Computed values

## polar orthorhombic HfO2 (space group 29) with cation-site Y at 12.5% and compensating O vacancies on 3.12% of the O sublattice, (001) film at -2% biaxial strain, one quasi-random Hf28Y4O62 cell, uniform polarization reversal with the polar and spacer layers swapping roles
HSE06 on r2SCAN+rVV10 geometries results
remark: includes an atom's hop to another site
calculated band gap Eg (at the transition state): 5.34 eV